Within r²SCAN, YIr2Si2 [I4/mmm] (at 3 GPa) is found to have a density of electronic states g(E) within roughly 0.2 eV on either side of the Fermi level of 0.309 states/eV per atom.

Within r²SCAN, alpha-ThSi₂ is found to have a density of electronic states g(E) within roughly 0.2 eV on either side of the Fermi level of 0.652 states/eV per atom.